DFT results

Compound, Case, Method, Remark, Result
hydroxylated anatase TiO2(001) surface (4.7 terminal OH/nm²), "N atom (bonded to 2 C and Si, and to Ti of the surface) of intact adsorbed SiMe2(NMe2)2, θ = 0.78 nm⁻²", r2SCAN ΔSCF on r2SCAN+rVV10 geometries, "not checked against measurements; the real surface's full reconstruction is left out; at best metastable, as a reacted form is lower", "N 1s core-electron binding energy shift (ΔCEBE) from N with 2 C and one Si as bonded neighbors in an isolated Me2Si(NMe2)2 molecule 0.38 eV; N 1s XPS binding energy shift due to initial-state effects, relative to N attached to 2 C and Si in bis(dimethylamino)dimethylsilane (BDMADMS) vapor 2.06 eV; core-hole screening component of the N 1s XPS chemical shift (relative to N with 2 C and one Si as bonded neighbors in SiMe2(NMe2)2 vapor) -1.68 eV"
Si3N4 on the polar faces of Al0.25Ga0.75N, N atom (bonded to 2 Si at 1.60 to 1.64 Å with an angle of 131°; 1.8 Å from the defect's centre; 3.7 Å into the amorphous Si3N4 from the interface at the N face (000-1) of Al0.25Ga0.75N) at an N vacancy (charge -1; 2.3 Å into the amorphous Si3N4 from the interface at the N face (000-1) of Al0.25Ga0.75N) in a stack, r2SCAN ΔSCF on HSE06 geometries, atoms' shifts narrowly missed their lab check; one small model of the interface; includes a wider rearrangement of the stack; a bond of the stack has broken; a lower structure may be missing; includes this model's interface dipole, N 1s core-level shift (CLS) from the mean binding energy inside the Al0.25Ga0.75N in the absence of the defect -1.74 eV
c-boron nitride, "N vacancy neighboring a substitutional Be impurity at the B site, charge +2, atom: N with 3 B at 1.52 to 1.57 Å and 1 Be at 1.58 Å, 1.6 Å from the defect", r2SCAN ΔSCF, such values missed their lab check, N 1s binding energy shift with respect to the pristine bulk 0.33 eV; initial-state N 1s binding-energy shift with respect to the pristine crystal 0.26 eV; final-state contribution to the N 1s core-level shift relative to the perfect crystal 0.07 eV
hydroxylated monoclinic HfO2(001) surface (7.6 bridging OH/nm²), "N atom (bonded to 2 C and Hf; one of 2 alike) of intact adsorbed Hf(NMe2)4, θ = 0.95 nm⁻²", HSE06 ΔSCF on r2SCAN+rVV10 geometries, "not checked against measurements; at best metastable, as a reacted form is lower", N 1s core-level shift with respect to N bound to 2 C and Hf in gas-phase Hf(NMe2)4 -0.28 eV
SiO2/Si3N4 interface, N atom (bonded to 3 Si at 1.70 to 1.92 Å; 2.7 Å from the defect's centre; 1.0 Å into the amorphous Si3N4 from the interface) at an O vacancy (charge -1; spin moment 1 μB; 0.4 Å into the amorphous SiO2 from the interface) in a stack, r2SCAN ΔSCF on HSE06 geometries, atoms' shifts narrowly missed their lab check; one small model of the interface; the mean of any spin-split line; the carrier is trapped on other atoms nearby, N 1s core-level shift with respect to the mean binding energy in the interior of a-Si3N4 without the defect -0.89 eV
"TiSi2(001) (Strukturbericht C54, clean surface)", "N atom (in C8H24N4Ta; bonded to 2 C and Ta; N-C 1.44 to 1.46 Å, N-Ta 2.04 Å) of reacted Ta(NMe2)5 (split into C8H24N4Ta (on Si and Ti) and C2H6N (on Ti)), θ = 0.64 nm⁻²", RPBE ΔSCF on r2SCAN+rVV10 geometries, "not checked against measurements; the thin slab distorts; the surface is metastable, as it has a lower form; other products may be lower", "core-level N 1s binding-energy shift (relative to N bonded to 2 C and Ta in gaseous Ta(NMe2)5, a mean over 5 such atoms, after adding the adsorbate-free surface's work function) -0.81 eV"
gallium(III) nitride, "N vacancy neighboring a substitutional Sc impurity at the Ga site, charge +1, atom: N with 3 Ga at 1.95 Å and 1 Sc at 2.06 Å, 2.1 Å from the defect", r2SCAN ΔSCF, such values missed their lab check, N 1s binding energy shift with respect to the pristine bulk 0.07 eV; initial-state N 1s binding-energy shift with respect to the pristine crystal 0.09 eV; final-state contribution to the N 1s core-level shift relative to the perfect crystal -0.02 eV
bare Ge(100) in the p(2×2) buckled-dimer reconstruction, "N atom (in C4H13N2Si; bonded to 2 C and Si, and to Ge of the surface) of the adsorbed product of the step SiH(NMe2)3 → SiH(NMe2)2* + NMe2*, θ = 0.78 nm⁻²", HSE06 ΔSCF on r2SCAN+rVV10 geometries, not checked against measurements; the product may have lower forms, ΔE_B(N 1s) relative to gas-phase 3DMAS (N bound to 2 C and Si) 0.63 eV
pristine aluminum (111) substrate, "N atom (bonded to 4 Al of the surface) of reacted NF3 (split into N (on Al) and 3 × F (on Al)), θ = 0.91 nm⁻²", PBEsol ΔSCF on r2SCAN+rVV10 geometries, not checked against measurements; other products may be lower, shift in N 1s core ionisation energy (binding energy plus adsorbate-free surface work function) relative to nitrogen attached to 3 F in NF3 gas -13.31 eV
Si3N4 on the polar faces of GaN, N atom (bonded to 2 Si at 1.68 to 1.72 Å and 1 Ga at 1.91 Å; 2.7 Å from the defect's centre; 1.1 Å into the amorphous Si3N4 from the interface at the Ga face (0001) of GaN) at an N dangling bond (backed by two Si and one Ga) (charge -1; 1.2 Å into the amorphous Si3N4 from the interface at the Ga face (0001) of GaN) in a stack, PBEsol ΔSCF on HSE06 geometries, atoms' shifts narrowly missed their lab check; one small model of the interface, defect-induced shift in the N 1s binding energy of the same atom -0.70 eV; initial-state component of the N 1s CLS vs. the same atom in the defect-free cell -0.67 eV; contribution of final-state screening to the nitrogen 1s XPS shift compared with the same atom without the defect -0.03 eV
Al2O3 on Al0.25Ga0.75N(0001), N atom (bonded to 2 Al at 1.87 to 1.89 Å and 2 Ga at 1.95 to 1.99 Å; 3.3 Å from the defect's centre; 4.1 Å into the Al0.25Ga0.75N from the interface at the Ga face (0001) of Al0.25Ga0.75N) at an N vacancy (charge -1; 4.0 Å into the Al0.25Ga0.75N from the interface at the Ga face (0001) of Al0.25Ga0.75N) in a stack, HSE06 ΔSCF, atoms' shifts narrowly missed their lab check; one small model of the interface; the glass has partly ordered, defect-induced shift in the N 1s binding energy of the same atom -0.78 eV
Mo(110) slab with a p(2×1) array of O adatoms in threefold-coordinated hollows (½ monolayer), "N atom (in C9H24HfN3; bonded to 2 C and Hf, and to Mo of the surface) of reacted Hf(NEtMe)4 (split into C9H24HfN3 (on Mo and O) and C3H8N (on Mo)), θ = 0.55 nm⁻²", PBEsol ΔSCF on r2SCAN+rVV10 geometries, not checked against measurements; other products may be lower, "core-level N 1s binding-energy shift (relative to N bonded to 2 C and Hf in gaseous Hf(NEtMe)4, after adding the adsorbate-free surface's work function) 0.48 eV"